Calculated properties

Compound	Space group	System	Theory	Remark	Result
Ni2LiAg3H4	Amm2	-	r2SCAN meta-GGA	doubtful: it includes the strain energy of another functional's geometry	formation enthalpy 0.11 eV atom⁻¹
Nb2Cr2CN	P4mm	under biaxial strain of -0.75% in the (001) plane	DFT (PBEsol)	-	volume 11.0 Å^3/atom